Simulation summary

Compound & Symmetry & System & Theory & Remark & Result \\
\hline
bare m-ZrO2(-111) surface & - & O atom (in C9H21O3Ti; bonded to C and Ti) of reacted Ti(OiPr)4 (split into C9H21O3Ti (on O and Zr) and C3H7O (on Zr)), surface coverage 0.56 nm⁻² & r2SCAN ΔSCF on r2SCAN+rVV10 geometries & not checked against measurements; other products may be lower & O 1s XPS chemical shift vs. O bonded to C and Ti in gaseous Ti(O-i-Pr)4 0.17 eV; initial-state part of the O 1s shift (relative to O bonded to C and Ti in gaseous Ti(OiPr)4) 1.31 eV; final-state (screening) part of the O 1s shift (relative to O bonded to C and Ti in gaseous Ti(OiPr)4) -1.14 eV \\
cuprite (copper(I) oxide) & - & Cl_O-Cl_O associate, charge 0, atom: O with 4 Cu at 1.81 to 2.03 Å, 2.0 Å from the defect & HSE06 ΔSCF on r2SCAN geometries & such values missed their lab check & E_B(O 1s) − E_B(O 1s, perfect crystal) -0.66 eV \\
amorphous In-Ga-Zn oxide (In:Ga:Zn = 2:1:3) & - & O atom (neighbours Ga at 1.95 Å (which has 5 O), Zn at 2.11 Å (3 O), In at 2.34 Å (5 O), In at 2.36 Å (6 O), In at 2.46 Å (5 O); 2.1 Å from the defect) at an O vacancy (charge 0; the missing O was bonded to 2 In and 1 Zn; nearest metals Zn at 1.3 Å, In at 2.1 Å, In at 2.2 Å, Ga at 2.9 Å and Ga at 3.0 Å) & LAK ΔSCF on r2SCAN geometries & not checked against measurements; a learned potential made the glass & ΔE_B(O 1s) with respect to the pristine-film O average 0.11 eV \\
SiO2/Si(110) & - & O atom (bonded to 2 Si at 1.62 to 1.68 Å with an angle of 140°; 2.7 Å from the defect's centre; 0.3 Å into the Si from the interface) at a Si vacancy (charge -2; 2.9 Å into the Si from the interface) in a stack & PBEsol ΔSCF on HSE06 geometries & atoms' shifts narrowly missed their lab check; one small model of the interface; includes this model's interface dipole & E_B − ⟨E_B⟩ for O 1s (average taken inside the amorphous SiO2 without the defect) -1.66 eV; initial-state O 1s CLS vs. the mean line of the defect-free a-SiO2 interior -0.43 eV; total minus initial-state O 1s BE shift, both measured from the mean line inside the amorphous SiO2 with the defect absent -1.23 eV \\
hexagonal La2O3 & P-3m1 & Ge on La's site next to interstitial O, charge -1, on the O site with 4 La at 2.37 to 2.45 Å, atom: O with 1 Ge at 1.80 Å and 3 La at 2.55 to 2.67 Å, 1.8 Å from the defect & PBEsol ΔSCF on r2SCAN geometries & such values missed their lab check & O 1s XPS chemical shift vs. the equivalent site in the defect-free crystal 0.80 eV; O 1s core-level shift with respect to the site-averaged pristine bulk value 0.93 eV \\
ZrSiO4 (zirconium silicate) & I4_1/amd, tetragonal & La_Zr defect, charge -1, atom: O with 1 Si at 1.60 Å, 1 Zr at 2.16 Å and 1 La at 2.32 Å, 2.3 Å from the defect & HSE06 ΔSCF on r2SCAN geometries & such values missed their lab check & E_B(O 1s) − E_B(O 1s, perfect crystal) -0.66 eV \\
(101)-oriented α-cristobalite SiO2 with a single-silanol surface concentration of 4.9 × 10¹⁴ cm⁻² & - & O atom (in C5H5O3Ru; bonded to O and C; one of 2 alike) of the adsorbed product of the step O-Ru(C5H5)* + O3 → O-Ru(C5H5O3)* (earlier: RuCp2 binds at O-H and loses Cp as CpH), surface coverage 0.61 nm⁻² & HSE06 ΔSCF on r2SCAN+rVV10 geometries & not checked against measurements; the product may have lower forms & BE(O 1s) − BE(O 1s, O bonded to O in O3 gas) -2.45 eV \\
amorphous Al2O3/monolayer MoS2 stack & - & O atom (bonded to 1 S at 1.51 Å and 1 Al at 1.94 Å with an angle of 146°; 0.0 Å from the defect's centre; 0.1 Å into the amorphous Al2O3 from the interface) at an O dangling bond (backed by two Al) (charge +1; 0.1 Å into the amorphous Al2O3 from the interface) in a stack & PBEsol ΔSCF on HSE06+D3(BJ) geometries & atoms' shifts narrowly missed their lab check; one small model of the interface; includes a wider rearrangement of the stack; atoms move off their sites; the defect has rebonded away from its first site & E_B − ⟨E_B⟩ for O 1s (average taken inside the amorphous Al2O3 without the defect) 1.05 eV; initial-state O 1s CLS vs. the mean line of the defect-free a-Al2O3 interior 2.29 eV; total minus initial-state O 1s BE shift, both measured from the mean line inside the amorphous Al2O3 with the defect absent -1.24 eV \\
AlN (aluminum nitride) & - & O_N-Zr_Al associate, charge -2, atom: O with 3 Al at 1.79 to 1.98 Å, 1 Zr at 2.10 Å and 1 N at 2.30 Å, part of the defect & r2SCAN ΔSCF & such values missed their lab check & O 1s core-level shift with respect to O_N in the +1 charge state -4.32 eV; initial-state contribution to the O 1s core-level shift relative to substitutional O on the N site in charge state +1 -4.16 eV; O 1s XPS shift due to final-state effects (referenced to oxygen substituting for nitrogen in the +1 charge state) -0.16 eV \\
amorphous Al2O3 film on amorphous InGaZnO4 & - & O atom (bonded to 3 Al at 1.75 to 2.02 Å; 2.8 Å from the defect's centre; 3.1 Å into the amorphous Al2O3 from the interface) at an O vacancy (charge 0; 2.0 Å into the amorphous Al2O3 from the interface) in a stack & r2SCAN ΔSCF on HSE06 geometries & atoms' shifts narrowly missed their lab check; one small model of the interface; includes a wider rearrangement of the stack; not converged with the cell's size & E_B − ⟨E_B⟩ for O 1s (average taken inside the amorphous Al2O3 without the defect) 0.04 eV \\
HfO2 on Si(001) & - & O atom (bonded to 1 H at 0.97 Å, 1 Si at 1.76 Å and 1 Hf at 2.22 Å; bonded to the added H; 0.8 Å into the amorphous HfO2 from the interface) at an O vacancy with added H (charge +3; 0.5 Å into the amorphous HfO2 from the interface) in a stack & PBEsol ΔSCF on HSE06 geometries & atoms' shifts narrowly missed their lab check; one small model of the interface; includes a wider rearrangement of the stack; atoms move off their sites; the passivant doesn't stay bonded at the defect & O 1s core-level shift relative to the same atom in the defect-free structure 3.55 eV; O 1s core-level shift in the initial-state approximation, with respect to the same atom in the absence of the defect 2.91 eV; final-state contribution to the O 1s core-level shift relative to the same atom without the defect 0.64 eV \\
amorphous ZrO2 sandwiched between TiN(001) electrodes with 5.2 additional O atoms/nm² & - & O atom (bonded to 3 Zr at 2.00 to 2.25 Å; 1.9 Å from the defect's centre; 5.3 Å into the amorphous ZrO2 from the electrode's outer plane) at an O vacancy (4.1 Å into the amorphous ZrO2 from the electrode's outer plane) in a stack & LAK ΔSCF on r2SCAN geometries & atoms' shifts narrowly missed their lab check; one small model of the interface; includes a wider rearrangement of the stack; atoms move off their sites; a lower structure may be missing; the shift's zero is unsure by a few tenths of an eV & O 1s CLS vs. the mean BE 3–5.5 Å from the metal in defect-free a-ZrO2 -0.09 eV \\
amorphous In2O3 & - & O atom (neighbours In at 2.12 Å (which has 5 O), In at 2.13 Å (5 O), In at 2.16 Å (4 O); 2.64 Å from the defect) at interstitial H (charge -1; as H on metal; nearest metals In at 1.9 Å, In at 2.0 Å, In at 2.8 Å, In at 3.0 Å and In at 3.3 Å) & HSE06 ΔSCF on r2SCAN geometries & not checked against measurements; a learned potential made the glass; usually not the lowest form at this charge; without the cell's charged background, about 0.2 eV higher per unit of positive charge & ΔE_B(O 1s) with respect to the pristine-film O average -0.64 eV \\
amorphous HfO2 on amorphous SiO2 & - & O atom (bonded to 4 Hf at 2.11 to 2.69 Å; 2.5 Å from the defect's centre; 2.7 Å into the amorphous HfO2 from the interface) at interstitial O (charge 0; 1.8 Å into the amorphous HfO2 from the interface) in a stack & r2SCAN ΔSCF on HSE06 geometries & atoms' shifts narrowly missed their lab check; one small model of the interface; includes a wider rearrangement of the stack; atoms move off their sites & E_B − ⟨E_B⟩ for O 1s (average taken inside the amorphous HfO2 without the defect) -0.25 eV \\
amorphous InGaZnO4 cooled from the melt at 3 K/ps & - & O atom (of a hydroxyl; neighbours Zn at 2.00 Å (which has 3 O), In at 2.08 Å (6 O); H at 0.967 Å; 0.97 Å from the defect) at interstitial H (charge -1; as a hydroxyl; nearest metals Zn at 2.5 Å, In at 2.5 Å, Zn at 2.5 Å, In at 2.6 Å and Zn at 2.6 Å) & LAK ΔSCF on r2SCAN geometries & a learned potential made the glass; it may ionize in a larger cell; metals trap two of the electrons, and in HSE06 such forms are almost never as stable as charge +1; includes a lasting rearrangement of the glass; without the cell's charged background, about 0.2 eV higher per unit of positive charge & ΔE_B(O 1s) with respect to the pristine-film O average 0.70 eV \\
alpha-aluminum oxide & - & La_Al-Va_Al associate, charge -3, atom: O with 2 Al at 1.72 to 1.80 Å and 1 La at 2.06 Å, 2.0 Å from the defect & HSE06 ΔSCF on r2SCAN geometries & such values missed their lab check & E_B(O 1s) − E_B(O 1s, perfect crystal) -2.59 eV \\
amorphous ZrO2 on amorphous Al2O3 & - & O atom (bonded to 1 H at 0.97 Å and 3 Zr at 2.18 to 2.31 Å; bonded to the added H; 4.0 Å into the amorphous ZrO2 from the interface) at interstitial H (charge +1; 4.1 Å into the amorphous ZrO2 from the interface) in a stack & PBEsol ΔSCF on HSE06 geometries & atoms' shifts narrowly missed their lab check; one small model of the interface & O 1s core-level shift relative to the same atom in the defect-free structure 2.19 eV; O 1s core-level shift in the initial-state approximation, with respect to the same atom in the absence of the defect 1.37 eV; final-state contribution to the O 1s core-level shift relative to the same atom without the defect 0.82 eV \\
MgO (magnesium oxide) & - & Os_Mg defect, charge 0, atom: O with 5 Mg at 2.05 to 2.10 Å and 1 Os at 2.18 Å, 2.2 Å from the defect & HSE06 ΔSCF on r2SCAN geometries & such values missed their lab check & E_B(O 1s) − E_B(O 1s, perfect crystal) 0.22 eV \\
metal-insulator-metal stack of monoclinic (001) HfO2 with (111) TiN electrodes & - & O atom (bonded to 2 Hf at 2.15 to 2.17 Å and 3 Ti at 2.15 to 2.42 Å; 3.1 Å from the defect's centre; 1.4 Å outside the electrode's outer plane) at interstitial N (1.4 Å outside the electrode's outer plane) in a stack & LAK ΔSCF on r2SCAN geometries & atoms' shifts narrowly missed their lab check; one small model of the interface & O 1s core-level shift relative to the same atom in the defect-free structure 0.15 eV \\
β-phase Ga2O3(-201) with an amorphous Al2O3 overlayer & - & O atom (bonded to 2 Al at 1.76 to 1.86 Å and 1 Ga at 2.12 Å; 2.5 Å from the defect's centre; 1.2 Å into the amorphous Al2O3 from the interface) at interstitial H (charge -1; 1.1 Å into the amorphous Al2O3 from the interface) in a stack & r2SCAN ΔSCF on HSE06 geometries & atoms' shifts narrowly missed their lab check; one small model of the interface; the glass has partly ordered & O 1s core-level shift relative to the same atom in the defect-free structure -0.93 eV \\
amorphous In-Ga-Zn oxide (In:Ga:Zn = 1:2:1) & - & O atom (neighbours Ga at 1.85 Å (which has 4 O), Ga at 2.08 Å (5 O), In at 2.12 Å (5 O); 2.16 Å from the defect) at an O vacancy (charge +2; the missing O was bonded to 1 In and 3 Ga; nearest metals In at 2.0 Å, Ga at 2.3 Å, Ga at 2.3 Å, Ga at 2.6 Å and Ga at 3.4 Å) & LAK ΔSCF on r2SCAN geometries & not checked against measurements; a learned potential made the glass; includes a lasting rearrangement of the glass; without the cell's charged background, about 0.2 eV higher per unit of positive charge & ΔE_B(O 1s) with respect to the pristine-film O average 0.48 eV \\
amorphous In-Ga oxide (In:Ga = 1:5) & - & O atom (neighbours Ga at 1.87 Å (which has 4 O), Ga at 1.89 Å (5 O), Ga at 1.99 Å (5 O)), defect-free, quenched sample 5 & LAK ΔSCF on r2SCAN geometries & not checked against measurements; a learned potential made the glass & ΔE_B(O 1s) with respect to the pristine-film O average -0.11 eV \\
amorphous In-Ga-Zn oxide (In:Ga:Zn = 3:2:1) & - & O atom (neighbours Ga at 1.81 Å (which has 4 O), Ga at 1.88 Å (5 O), In at 2.10 Å (6 O); 3.44 Å from the defect) at an O vacancy (charge 0; the missing O was bonded to 3 In and 1 Ga; nearest metals In at 1.9 Å, In at 2.1 Å, In at 2.4 Å, Ga at 2.4 Å and Ga at 3.7 Å) & HSE06 ΔSCF on r2SCAN geometries & not checked against measurements; a learned potential made the glass; it may ionize in a larger cell & ΔE_B(O 1s) with respect to the pristine-film O average -0.83 eV \\
amorphous HfO2 film on amorphous InGaZn4O7 & - & O atom (bonded to 1 H at 0.97 Å and 2 Hf at 2.24 to 2.31 Å; bonded to the added H; 0.3 Å into the amorphous HfO2 from the interface) at an O vacancy with added 2 H (charge +4; 0.5 Å into the amorphous InGaZn4O7 from the interface) in a stack & PBEsol ΔSCF on HSE06 geometries & atoms' shifts narrowly missed their lab check; one small model of the interface; includes a wider rearrangement of the stack; an unsure alignment; atoms move off their sites; the passivant doesn't stay bonded at the defect; the defect has rebonded away from its first site & E_B − ⟨E_B⟩ for O 1s (average taken inside the amorphous HfO2 without the defect) 2.14 eV; initial-state O 1s CLS vs. the mean line of the defect-free a-HfO2 interior 1.65 eV; total minus initial-state O 1s BE shift, both measured from the mean line inside the amorphous HfO2 with the defect absent 0.49 eV \\